Computed values

With r²SCAN+rVV10, we obtain for monoclinic C6H2BrF3 (space group Pc) an effective mass of electrons along the crystallographic b axis of 4.0 m_0, a conduction-band effective mass at 13° from [101] of 7.6 m_0 and a conduction-band effective mass at 29° from [10−1] of 14 m_0.
With r²SCAN, we obtain for hexagonal Zr4CuInC2 (space group P-6m2) an imaginary part of the interband dielectric function at 3 eV of 15 and an imaginary part of the interband dielectric function at 5 eV of 10.
Calculations on monoclinic Ni2IrTe4 (space group C2/m) with r²SCAN yield a mean Bader atomic volume of nickel of 12.6 Å3, a mean Bader atomic volume of iridium of 19.6 Å3 and a mean Bader atomic volume of tellurium of 25.7 Å3.
With r²SCAN, we obtain for monoclinic LiEu2RuO6 (space group P2_1/c) a hole effective mass along the b axis of 2.7 m_0, a hole mass 5° off the c-axis of 3.7 m_0 and a hole effective mass m_h* at 5° from the (100) normal of 8.9 m_0.
Calculations on orthorhombic Na3TaS4 (space group Fdd2) with r²SCAN yield a Ta–S nearest-neighbor distance of 2.26 Å and a Na–S nearest-neighbor distance of 2.81 Å.
Calculations on orthorhombic K4BaP2S8 (space group Ibam) with r²SCAN+rVV10 yield an electron effective mass of 2.90 m_0.
Calculations on alluaudite NaFe3(PO4)3 with r²SCAN+U yield a formation enthalpy of -2.2 eV atom⁻¹.
With r²SCAN, we obtain for hexagonal Mg3Ni2RhIn3 (space group P-62m) an imaginary part of the interband dielectric function at 0.5 eV of 74, an imaginary part of the interband dielectric function at 0.75 eV of 55, an imaginary part of the interband dielectric function at 1 eV of 26, an imaginary part of the interband dielectric function at 1.25 eV of 25, an imaginary part of the interband dielectric function at 1.5 eV of 20 and an imaginary part of the interband dielectric function at 2 eV of 14.